{"formula": "GaAl3Sb4 (gallium aluminum antimonide)", "sg": "#160", "xc": "DFT (PBEsol)", "mean atomic volume [Å^3/atom]": 29.0}